Computed values

Task: estimate the HSE result for ordered AlAs0.25Sb0.75 (space group P-4m2).
Answer: calculated band gap Eg 1.52 eV

Task: estimate the LDA result for ordered AlP0.5Sb0.5 (space group P3m1) (uniaxial ε_[11-20] = +3%, ε⊥ = 0) (remark: doubtful: the gap is so narrow that the bands may be crossed or inverted).
Answer: calculated band gap Eg 0.04 eV

Task: estimate the r²SCAN result for ScCu2NiB (space group P4/mmm) (at the lattice parameters of ScIr2NiB).
Answer: calculated band gap Eg 0.00 eV

Q: What does HSE give for RuAuF6 (space group R-3) (remark: not the ground state)?
A: The calculated band gap Eg is 1.84 eV.